Within r2SCAN+rVV10, a surface Ti atom (bonded to 5 N, and to 2 C of the adsorbate; 0.1 Å below the adsorbate-free surface's top heavy atom) beside intact adsorbed C2H4 on pristine TiN(100) (coverage = 0.86/nm2) is found to have a shortest bond length Ti-N of 2.08 Å, a longest bond length Ti-N of 2.14 Å and a bond length Ti-C (to the adsorbate) of 2.70 Å.